With PBEsol, we obtain for PbC in R-3m a mean density of states in a window of roughly ±0.2 eV centred on E_F of 0.344 states/eV per atom and an average Fermi velocity of 7.651 10⁵ m/s.